Computed values

According to PBEsol, Sr9Te2SeC9 (P-62m) (on the lattice of Ca9Te2SeC9) has an electron effective mass m* of 1.27 m_0. At the rMGGAC level, CsMg₂Pb₂As₃ (Pmmm) shows a near-Fermi-level density of states (DOS, window half-width ≈ 0.2 eV) of 0.098 states/eV per atom. At the r²SCAN+D3(BJ)-ATM level, C14H22CuN4 (P-1) (at 1 GPa) shows a magnetization M of 0.02 μB per atom. According to r2SCAN, Pt₃Co₂ (Cmmm) has a heat of formation of -0.11 eV/atom. At the PBEsol level, Ag₂Sb₂MnSe₆ (C2/m) (remark: without LO-TO splitting) shows a highest phonon wavenumber at q = 0 (without LO–TO splitting) of 240 cm-1. At the rev-vdW-DF2 level, PtSSe (P3m1) (-1% [11-20] uniaxial strain) shows a theoretical energy band gap of 0.00 eV. At the PET-OMAD-S (machine-learned potential) level, alpha-rhombohedral boron (+0.8% (11-20) biaxial strain) shows an E_strain of 1.478 meV atom⁻¹ and a mean in-plane stress σ_∥ (positive = tensile) of 4.115 GPa. According to PBEsol, Cu₄Cd₂HfSnS₈ (Amm2) (-0.8% [100] uniaxial strain) has an E_strain of 0.321 meV atom⁻¹ and a uniaxial normal stress (compression negative) of -0.557 GPa. At the PBEsol level, CaHgSn (P63/mmc) shows a near-Fermi-level density of states (DOS, window half-width ≈ 0.2 eV) of 0.350 states/eV per atom. At the r2SCAN level, Cs2Sr2PAs (P4mm) (-0.75% biaxial strain in the (001) plane) shows a volume per atom of 40.0 Å³ per atom. At the PET-OMat-S (machine-learned potential) level, RuIrNi₂Al₄ (Pmm2) (+0.75% (001) biaxial strain) shows a volume per atom of 13.0 Å³ per atom. According to PBEsol, KLaTe₄ (P4/nbm) has a volume per atom of 34.9 Å³ per atom.